{"formula": "cleavage of the Co(NH₂)–NH₂ bond in gas-phase Co(NH₂)₂", "xc": "r2SCAN-D4//ωB97X-D3(BJ)", "remark": "not checked against measurements", "bond cleavage energy at 0 K [eV]": 3.45}